[DFT (r2SCAN)] Pt1 Sn2 Ti8 (C2/m, no. 12): maximum sphere-projected spin moment = 0.85 μB
[r2SCAN+rVV10] Pb3Sn4S8 (C2/m): formation enthalpy = -0.5 eV atom⁻¹
[r2SCAN+U] CaFeV(P2O7)2 (P1): principal component of the electric field gradient at the calcium site = -3.63 ×10²¹ V/m², calcium electric field gradient (EFG) asymmetry parameter = 0.81, modulus of the calcium nuclear quadrupole coupling e²Qq/h = 3.59 MHz, highest Ca NQR frequency = 0.714 MHz, principal component of the electric field gradient at the iron site = 3.93 ×10²¹ V/m², iron electric field gradient (EFG) asymmetry parameter = 0.88
[r2SCAN+rVV10] RnF4 (P21/c): mean Rn Bader volume = 20.5 Å3, mean F Bader volume = 14.9 Å3
[DFT (r2SCAN)] Fe6 Pd12 Rh1 (R-3, no. 148): Fe magnetic moment = 3.37 μB, Rh magnetic moment = 0.95 μB
[DFT (r2SCAN)] As1 O7 P1 Zn2 (Cm, no. 8): mean Zn Bader volume = 9.5 Å3, mean As Bader volume = 7.1 Å3, mean P Bader volume = 2.7 Å3, mean O Bader volume = 13.8 Å3
[DFT (r2SCAN)] Sc2Cu4Ga3 (Cmce): worst-axis ρ0λ = 20.0 ×10⁻¹⁶ Ω m²
[r2SCAN+rVV10] C14H14BrNO2 (Cc): mean C Bader volume = 9.3 Å3, mean H Bader volume = 6.6 Å3, mean O Bader volume = 19.3 Å3, mean N Bader volume = 11.7 Å3, mean Br Bader volume = 35.7 Å3
[DFT (r2SCAN)] Al12 Pd1 Sc3 (P4/mmm, no. 123): worst-axis ρ0λ = 32.6 ×10⁻¹⁶ Ω m²
[DFT (r2SCAN)] Ir2 Mg4 Sr1 (P42/mnm, no. 136): average Sr Bader charge = 1.36 e, average Mg Bader charge = 1.43 e, average Ir Bader charge = -3.53 e
[r2SCAN+SOC] As2 Nb1 O8 Tl1 (P-3m1, no. 164): SOC-induced valence-band spin splitting = 0.00 meV, VB spin-splitting coefficient α = 0.00 eV Å, conduction-electron spin splitting = 0.00 meV, coefficient α of the linear-in-k spin splitting in the conduction band = 0.00 eV Å
[DFT (r2SCAN)] As1 Ru1 Ta1 (Pnma, no. 62): number of 4p electrons per arsenic atom in filled states = 3.5, DOS-weighted average of E − EF over occupied As 4p states = -5.73 eV